compound & theory & remark & thermodynamic threshold energy at 0 K [eV] \\
\hline
gas-phase dissociative electron attachment e⁻ + BCl(OEt) → BCl⁻ + OEt & PBE0-D3(BJ)//ωB97X-D3(BJ) & not checked against measurements; a structure keeps a stray imaginary mode & 4.14 \\
gas-phase ion-pair formation e⁻ + SiPhF2 → SiPhF⁺ + F⁻ + e⁻ & B2GP-PLYP-D3(BJ)//ωB97X-D3(BJ) & not checked against measurements & 9.96 \\